formula; symmetry; functional; me* [m₀]
NaFeGe2O6 pyroxene; -; r²SCAN+U; 44.00
F6 Hf1 In2; C2/m; r²SCAN+rVV10; 1.50
Cl8 Cs3 Fe2 Tl1; C2; r²SCAN+U+rVV10; 12.00
In4 Li1 S8 Sc1; R3m; r2SCAN; 0.19
SbPS4; P-1; r²SCAN+rVV10; 2.10
RbAmO2(CO3); P63/mmc; r2SCAN; 19.00
Li4 O7 P2; C2/c; r2SCAN; 0.63
C11H9AgClN3S; P-1; r²SCAN+rVV10; 7.50
hexagonal SrCoO3; -; r²SCAN+U; 8.60
Ag2 Ba1 F6; C2/c; r2SCAN; 32.00
P2 Ra1 Th1; R-3m; r²SCAN+rVV10; 0.30
Ba3 Ce1 Cr1 S6; R-3c; r²SCAN+rVV10; 2.30
As1 Li2 S4 Sb1; Imma; r2SCAN; 0.37
TlGa2Cl8; C2/m; r²SCAN+rVV10; 8.50
C12H16N2; P21/c; r²SCAN+rVV10; 14.00
C10H24CdCl2N4S2; P-1; r²SCAN+rVV10; 3.40
At1 Cs1; Pm-3m; r²SCAN+rVV10; 0.25
Cs2AgPdO4; Amm2; r2SCAN; 12.00
Cu4 Dy4 Rb2 S9; C2/m; r2SCAN; 0.69
PtGaF6; P-1; r2SCAN; 4.80
K4 Se8 U1 Y3; R-3m; r²SCAN+rVV10; 0.52
Ba1 Ca2 Cl8 Sr1; P2/m; r²SCAN+rVV10; 0.67
ordered CaI0.5Br1.5; P-3m1; r²SCAN+rVV10; 0.99
C25H28O4; P1; r²SCAN+rVV10; 11.00
Cr1 Cs1 O6 Os1; P312; r2SCAN; 23.00
BaHf4N6; Cmcm; r2SCAN; 0.73
Ca2YNpN4; P2/m; r2SCAN; 1.40
C14H6K2O18Tb2; P-1; r²SCAN+rVV10; 4.60
Br8 Cu1 Ga2 Tl1; P-3; r²SCAN+rVV10; 0.42
As1 S2 Te1; P1; r²SCAN+rVV10; 0.38
Ba2 Ge5 O18 Si3; P-6; r2SCAN; 0.51
Ba6CmO8; Fm-3m; r2SCAN; 3.80